DFT results

Ti₅Ge₃ (Fmmm) by BEEF-vdW → near-Fermi-level density of states (DOS, window half-width ≈ 0.4 eV) 1.070 states/eV per atom
rhombohedral perovskite LaCuO₃ by SCAN → near-Fermi-level density of states (DOS, window half-width ≈ 0.4 eV) 0.242 states/eV per atom
Rh₄NiSi₂ (R3̄m) by HSEsol → near-Fermi-level density of states (DOS, window half-width ≈ 0.4 eV) 0.504 states/eV per atom
Mg₂RhIn₃ (Pmma), neutral interstitial Mg, 24 atoms per supercell by r²SCAN → near-Fermi-level density of states (DOS, window half-width ≈ 0.4 eV) 0.269 states/eV per atom
Pd2In3 (P-3m1), Fe substituting for Pd, 1 in 12 by HISS (remark: doubtful) → near-Fermi-level density of states (DOS, window half-width ≈ 0.4 eV) 0.238 states/eV per atom
Cr₄VTe₈ (P3̄m1) by HSE06 → near-Fermi-level density of states (DOS, window half-width ≈ 0.4 eV) 0.263 states/eV per atom, electron spin polarization in an energy window around EF 45.44 %, maximum local spin moment 3.587 Bohr magnetons
La₂AgGa₁₀ (C2/m), In-for-Ga substitution (site 1 of 4), site fraction 1/40 by HSE06 → near-Fermi-level density of states (DOS, window half-width ≈ 0.4 eV) 0.245 states/eV per atom
MgNbPd₆ (P4/mmm) by HSE06 → near-Fermi-level density of states (DOS, window half-width ≈ 0.4 eV) 0.267 states/eV per atom